Simulation summary

An In atom (bonded to 5 O; 3.48 Å from the defect) at an O vacancy holding two H (charge 0; as two H on metals; the missing O was bonded to 4 In; nearest metals In at 2.0 Å, In at 2.1 Å, In at 2.9 Å, In at 3.2 Å and In at 3.6 Å) in am-In2O3 was studied in r2SCAN (remark: not checked against measurements; a learned potential made the glass; the structure isn't a minimum in HSE06; with the core hole its sign may differ), where its In 1s binding energy shift without final-state effects, relative to the In average in the defect-free film equals 0.04 eV and its initial-state In 1s core-level binding energy shift relative to the same atom in the defect-free structure equals -0.09 eV. Within r2SCAN, an In atom (bonded to 5 O; 3.14 Å from the defect) at an O vacancy holding one H (charge -1; as H on metal; the missing O was bonded to 1 Ga and 3 Zn; nearest metals Zn at 1.8 Å, Zn at 1.9 Å, Zn at 2.0 Å, Ga at 3.0 Å and In at 3.3 Å) in amorphous InGaZnO4 (remark: not checked against measurements; a learned potential made the glass; it may ionize in a larger cell; metals trap two of the electrons, and in HSE06 such forms are almost never as stable as charge +1; without the cell's charged background, about 0.2 eV higher per unit of positive charge; with the core hole its sign may differ) is found to have an In 1s binding energy shift without final-state effects, relative to the In average in the defect-free film of 0.02 eV and an initial-state In 1s core-level binding energy shift relative to the same atom in the defect-free structure of 0.17 eV. Within r2SCAN, an In atom (bonded to 5 O; 2.47 Å from the defect) at an O vacancy holding two H (charge +2; as one H on metal and a hydroxyl; the missing O was bonded to 3 In and 1 Zn; nearest metals Zn at 1.9 Å, In at 2.1 Å, In at 2.2 Å, In at 2.4 Å and In at 3.6 Å) in amorphous 4:1:1 indium-gallium-zinc oxide (remark: not checked against measurements; a learned potential made the glass; without the cell's charged background, about 0.2 eV higher per unit of positive charge; with the core hole its sign may differ) is found to have an In 1s binding energy shift without final-state effects, relative to the In average in the defect-free film of 0.80 eV and an initial-state In 1s core-level binding energy shift relative to the same atom in the defect-free structure of 0.17 eV. An In atom (with a share of the trapped electrons; neighbours O at 2.03, 2.18, 2.18 and 2.39 Å; nearest metal In at 2.83 Å; 1.65 Å from the defect) at an O vacancy (charge 0; the missing O was bonded to 3 In; nearest metals In at 1.6 Å, In at 2.0 Å, In at 2.3 Å, In at 3.6 Å and In at 3.6 Å) in a-InZnO (In:Zn = 2:1) was studied in r2SCAN (remark: not checked against measurements; a learned potential made the glass; it may ionize in a larger cell; with the core hole its sign may differ), where its In 1s binding energy shift without final-state effects, relative to the In average in the defect-free film equals 0.17 eV and its initial-state In 1s core-level binding energy shift relative to the same atom in the defect-free structure equals 0.54 eV. An In atom (bonded to 6 O; 3.49 Å from the defect) at interstitial H (charge -1; as H on metal; nearest metals In at 1.9 Å, In at 2.0 Å, In at 3.2 Å, In at 3.4 Å and In at 3.5 Å) in a-InGaO (In:Ga = 3:1) was studied in r2SCAN (remark: not checked against measurements; a learned potential made the glass; usually not the lowest form at this charge; without the cell's charged background, about 0.2 eV higher per unit of positive charge; with the core hole its sign may differ), where its In 1s binding energy shift without final-state effects, relative to the In average in the defect-free film equals -0.19 eV and its initial-state In 1s core-level binding energy shift relative to the same atom in the defect-free structure equals -0.22 eV. An In atom (bonded to 6 O; 3.69 Å from the defect) at an O vacancy (charge 0; the missing O was bonded to 2 In, 1 Ga and 1 Zn; nearest metals Zn at 1.4 Å, In at 2.3 Å, In at 2.4 Å, Ga at 2.4 Å and Zn at 3.5 Å) in amorphous In-Ga-Zn oxide (In:Ga:Zn = 2:1:1) was studied in r2SCAN (remark: not checked against measurements; a learned potential made the glass; it may ionize in a larger cell; with the core hole its sign may differ), where its In 1s binding energy shift without final-state effects, relative to the In average in the defect-free film equals -0.08 eV and its initial-state In 1s core-level binding energy shift relative to the same atom in the defect-free structure equals 0.21 eV. Within r2SCAN, an In atom (neighbours O at 2.11, 2.21, 2.22, 2.34 and 2.46 Å; H at 1.84 Å; nearest metal In at 3.36 Å; 1.84 Å from the defect) at an O vacancy holding two H (charge 0; as two H on metals; the missing O was bonded to 3 In; nearest metals In at 1.7 Å, In at 2.3 Å, In at 2.3 Å, In at 3.1 Å and In at 3.6 Å) in amorphous 10:1:1 indium-gallium-zinc oxide (remark: not checked against measurements; a learned potential made the glass; with the core hole its sign may differ) is found to have an In 1s binding energy shift without final-state effects, relative to the In average in the defect-free film of 0.50 eV and an initial-state In 1s core-level binding energy shift relative to the same atom in the defect-free structure of 0.56 eV. Within r2SCAN, an In atom (bonded to 6 O; 3.82 Å from the defect) at an O vacancy holding one H (charge +1; as H on metal; the missing O was bonded to 3 In; nearest metals In at 2.1 Å, In at 2.1 Å, In at 2.1 Å, Ga at 3.5 Å and In at 3.8 Å) in amorphous In-Ga-Zn oxide (In:Ga:Zn = 3:1:1) (remark: not checked against measurements; a learned potential made the glass; without the cell's charged background, about 0.2 eV higher per unit of positive charge; with the core hole its sign may differ) is found to have an In 1s binding energy shift without final-state effects, relative to the In average in the defect-free film of 0.41 eV and an initial-state In 1s core-level binding energy shift relative to the same atom in the defect-free structure of 0.43 eV. Within r2SCAN, an In atom (bonded to 6 O; 3.83 Å from the defect) at interstitial H (charge -1; as H on metal; nearest metals In at 1.8 Å, Ga at 2.1 Å, In at 2.3 Å, Ga at 3.3 Å and In at 3.4 Å) in a-InGaO (In:Ga = 1:1) (remark: not checked against measurements; a learned potential made the glass; usually not the lowest form at this charge; without the cell's charged background, about 0.2 eV higher per unit of positive charge; with the core hole its sign may differ) is found to have an In 1s binding energy shift without final-state effects, relative to the In average in the defect-free film of -0.30 eV and an initial-state In 1s core-level binding energy shift relative to the same atom in the defect-free structure of -0.26 eV. Within r2SCAN, an In atom (bonded to 6 O; 3.27 Å from the defect) at interstitial H (charge -1; as H on metal; nearest metals In at 1.8 Å, In at 2.0 Å, In at 3.0 Å, Ga at 3.0 Å and Zn at 3.2 Å) in amorphous 2:1:2 indium-gallium-zinc oxide (remark: not checked against measurements; a learned potential made the glass; usually not the lowest form at this charge; without the cell's charged background, about 0.2 eV higher per unit of positive charge; with the core hole its sign may differ) is found to have an In 1s binding energy shift without final-state effects, relative to the In average in the defect-free film of 0.04 eV and an initial-state In 1s core-level binding energy shift relative to the same atom in the defect-free structure of -0.05 eV. An In atom (bonded to 6 O; to 5 O without the defect; 3.57 Å from the defect) at interstitial H (charge -1; as a hydroxyl; nearest metals Zn at 2.4 Å, Ga at 2.5 Å, In at 2.7 Å, In at 2.7 Å and In at 2.7 Å) in amorphous 2:1:3 indium-gallium-zinc oxide was studied in r2SCAN (remark: not checked against measurements; a learned potential made the glass; metals trap two of the electrons, and in HSE06 such forms are almost never as stable as charge +1; includes a lasting rearrangement of the glass; without the cell's charged background, about 0.2 eV higher per unit of positive charge; with the core hole its sign may differ), where its In 1s binding energy shift without final-state effects, relative to the In average in the defect-free film equals -0.20 eV and its initial-state In 1s core-level binding energy shift relative to the same atom in the defect-free structure equals -0.40 eV. Within r2SCAN, an In atom (with a share of the trapped electrons; neighbours O at 2.10, 2.29 and 2.31 Å; nearest metal In at 3.26 Å; 1.68 Å from the defect) at an O vacancy holding one H (charge -1; as H on metal; the missing O was bonded to 1 In, 1 Ga and 1 Zn; nearest metals In at 1.7 Å, In at 2.0 Å, In at 2.3 Å, Zn at 2.3 Å and Zn at 3.7 Å) in amorphous 5:1:6 indium-gallium-zinc oxide (remark: not checked against measurements; a learned potential made the glass; the structure isn't a minimum in HSE06; metals trap two of the electrons, and in HSE06 such forms are almost never as stable as charge +1; without the cell's charged background, about 0.2 eV higher per unit of positive charge; with the core hole its sign may differ) is found to have an In 1s binding energy shift without final-state effects, relative to the In average in the defect-free film of 0.45 eV and an initial-state In 1s core-level binding energy shift relative to the same atom in the defect-free structure of 0.10 eV.